Computed values

Crystal & Case & Method & Remark & ⁶⁷Zn NQCC (C_Q) [MHz] & EFG tensor asymmetry \\
\hline
low-density non-crystalline InGaZnO$_4$ (mass density 5.24 g/cm³) & Zn atom (bonded to 4 O at 1.90 to 2.13 Å), no defects, quench #6 & r2SCAN & such values missed their lab check; a learned potential made the glass & 26.5 & 0.42 \\